First-principles data

compound  case  functional  remark  change in s-orbital occupation in the atomic sphere relative to the same atom in the defect-free structure
amorphous ternary oxide containing gallium and zinc in a mole ratio of 1 to 1  Ga atom (with a share of the trapped electrons; neighbours O at 1.86, 1.90 and 1.94 Å; nearest metal Ga at 2.49 Å; 3.08 Å from the defect) at interstitial H (charge -1; as a hydroxyl; nearest metals Ga at 2.5 Å, Zn at 2.6 Å, Zn at 2.8 Å, Zn at 2.8 Å and Ga at 3.1 Å)  r2SCAN  a learned potential made the glass; metals trap two of the electrons; includes a lasting rearrangement of the glass  0.09
amorphous ternary oxide containing gallium and zinc in a mole ratio of 1 to 5  Zn atom (with a share of the trapped electrons; neighbours O at 2.02, 2.05 and 2.19 Å; nearest metal Zn at 2.45 Å; 3.25 Å from the defect) at an O vacancy holding one H (charge -1; as H on metal; the missing O was bonded to 2 Ga and 1 Zn; nearest metals Ga at 1.6 Å, Zn at 2.0 Å, Ga at 2.9 Å, Zn at 3.0 Å and Zn at 3.3 Å)  r2SCAN  a learned potential made the glass; metals trap two of the electrons, and in HSE06 such forms are almost never as stable as charge +1  0.09
amorphous ternary oxide containing indium and zinc in a mole ratio of 1 to 1  In atom (with a share of the trapped electrons; neighbours O at 2.08, 2.18 and 2.22 Å; nearest metal Zn at 2.97 Å; 5.04 Å from the defect) at an O vacancy holding one H (charge -1; as H on metal; the missing O was bonded to 1 In and 2 Zn; nearest metals Zn at 1.7 Å, Zn at 1.9 Å, In at 2.1 Å, Zn at 3.3 Å and Zn at 3.5 Å)  r2SCAN  a learned potential made the glass; it may ionize in a larger cell; metals trap two of the electrons, and in HSE06 such forms are almost never as stable as charge +1  0.19
a-In2O3  In atom (with a share of the trapped electrons; neighbours O at 2.08, 2.08, 2.19 and 2.25 Å; nearest metal In at 2.88 Å; 1.7 Å from the defect) at an O vacancy (charge 0; the missing O was bonded to 4 In; nearest metals In at 1.7 Å, In at 2.2 Å, In at 2.3 Å, In at 2.6 Å and In at 3.8 Å)  r2SCAN  a learned potential made the glass; it may ionize in a larger cell; includes a lasting rearrangement of the glass  0.07
amorphous InGaZnO4 of low density (5.24 g/cm³)  In atom (with a share of the trapped electrons; neighbours O at 2.09, 2.19, 2.21 and 2.57 Å; nearest metal In at 2.74 Å; 1.56 Å from the defect) at an O vacancy with one H 3.9 Å away (charge -1; as H on metal; the missing O was bonded to 2 In and 1 Ga; the metals nearest to the vacant site are In at 1.6 Å, In at 2.0 Å, In at 2.9 Å, In at 3.5 Å and Ga at 3.5 Å)  r2SCAN  a learned potential made the glass; metals trap two of the electrons, and in HSE06 such forms are almost never as stable as charge +1  0.12
amorphous ternary oxide containing indium and gallium in a mole ratio of 3 to 1  In atom (with a share of the trapped electrons; neighbours O at 2.08, 2.08 and 2.31 Å; nearest metal In at 2.66 Å; 3.72 Å from the defect) at interstitial H (charge -1; as a hydroxyl; nearest metals In at 2.5 Å, In at 2.5 Å, In at 2.8 Å, In at 3.0 Å and In at 3.3 Å)  r2SCAN  a learned potential made the glass; it may ionize in a larger cell; metals trap two of the electrons, and in HSE06 such forms are almost never as stable as charge +1; includes a lasting rearrangement of the glass  0.22
a-Ga2O3  Ga atom (with a share of the trapped electrons; neighbours O at 1.90 and 1.95 Å; H at 1.68 Å; nearest metal Ga at 2.47 Å; 1.2 Å from the defect) at an O vacancy with one H 2.4 Å away (charge -1; as H on metal; the missing O was bonded to 4 Ga; the metals nearest to the vacant site are Ga at 1.2 Å, Ga at 1.5 Å, Ga at 3.2 Å, Ga at 3.4 Å and Ga at 3.4 Å)  r2SCAN  a learned potential made the glass; metals trap two of the electrons  0.17
amorphous phase of In-Ga-Zn-O with 5:1:6 cation stoichiometry  Zn atom (with a share of the trapped electrons; neighbours O at 1.98, 2.00 and 2.00 Å; nearest metal Zn at 2.58 Å; 1.64 Å from the defect) at an O vacancy (charge 0; the missing O was bonded to 4 Zn; nearest metals Zn at 1.6 Å, Zn at 1.6 Å, Zn at 1.7 Å, Zn at 2.1 Å and Ga at 3.5 Å)  r2SCAN  a learned potential made the glass  0.06
amorphous ternary oxide containing indium and gallium in a mole ratio of 2 to 1  In atom (with a share of the trapped electrons; neighbours O at 2.10, 2.18 and 2.40 Å; H at 2.11 Å; nearest metal In at 2.82 Å; 1.4 Å from the defect) at an O vacancy with one H 2.6 Å away (charge -1; as H on metal; the missing O was bonded to 2 In and 1 Ga; the metals nearest to the vacant site are In at 1.4 Å, In at 1.9 Å, Ga at 2.2 Å, In at 3.4 Å and In at 3.4 Å)  r2SCAN  a learned potential made the glass; metals trap two of the electrons, and in HSE06 such forms are almost never as stable as charge +1  0.18
amorphous ternary oxide containing gallium and zinc in a mole ratio of 2 to 1  Ga atom (with a share of the trapped electrons; neighbours O at 1.87, 1.94 and 1.95 Å; nearest metal Zn at 2.33 Å; 5.92 Å from the defect) at interstitial H (charge -1; as a hydroxyl; nearest metals Zn at 2.3 Å, Ga at 2.4 Å, Zn at 2.9 Å, Ga at 2.9 Å and Ga at 3.1 Å)  r2SCAN  a learned potential made the glass; metals trap two of the electrons; includes a lasting rearrangement of the glass  0.17
amorphous phase of In-Ga-Zn-O with 2:1:3 cation stoichiometry  In atom (with a share of the trapped electrons; neighbours O at 2.06, 2.19, 2.30 and 2.64 Å; nearest metal In at 2.73 Å; 1.56 Å from the defect) at an O vacancy with one H 2.2 Å away (charge -1; as H on metal; the missing O was bonded to 1 Ga and 2 Zn; the metals nearest to the vacant site are In at 1.6 Å, In at 1.8 Å, Ga at 2.5 Å, Zn at 2.6 Å and Zn at 3.2 Å)  r2SCAN  a learned potential made the glass; the structure isn't a minimum in HSE06; metals trap two of the electrons, and in HSE06 such forms are almost never as stable as charge +1; includes a lasting rearrangement of the glass  0.14
amorphous In-Ga oxide (In:Ga = 1:1)  Ga atom (with a share of the trapped electrons; neighbours O at 1.90, 1.92 and 1.92 Å; nearest metal Ga at 3.08 Å; 1.56 Å from the defect) at an O vacancy with one H 2.6 Å away (charge -1; as H on metal; the missing O was bonded to 2 In and 1 Ga; the metals nearest to the vacant site are Ga at 1.6 Å, In at 1.9 Å, In at 2.0 Å, Ga at 3.6 Å and In at 3.7 Å)  r2SCAN  a learned potential made the glass; metals trap two of the electrons, and in HSE06 such forms are almost never as stable as charge +1  0.10
amorphous phase of In-Ga-Zn-O with 1:3:6 cation stoichiometry  In atom (with a share of the trapped electrons; neighbours O at 2.07, 2.18, 2.27 and 2.44 Å; nearest metal Ga at 2.59 Å; 2.16 Å from the defect) at an O vacancy holding one H (charge -1; as H on metal; the missing O was bonded to 1 In, 1 Ga and 2 Zn; nearest metals Zn at 1.9 Å, Zn at 2.0 Å, Ga at 2.0 Å, In at 2.2 Å and Zn at 2.8 Å)  r2SCAN  a learned potential made the glass; it may ionize in a larger cell; metals trap two of the electrons, and in HSE06 such forms are almost never as stable as charge +1  0.16
amorphous In-Zn oxide (In:Zn = 1:5)  Zn atom (with a share of the trapped electrons; neighbours O at 2.05, 2.08 and 2.34 Å; H at 2.16 Å; nearest metal Zn at 2.52 Å; 1.7 Å from the defect) at an O vacancy holding one H (charge -1; as H on metal; the missing O was bonded to 1 In and 3 Zn; nearest metals Zn at 1.7 Å, Zn at 1.9 Å, In at 2.1 Å, Zn at 2.6 Å and Zn at 2.9 Å)  r2SCAN  a learned potential made the glass; it may ionize in a larger cell; metals trap two of the electrons, and in HSE06 such forms are almost never as stable as charge +1  0.05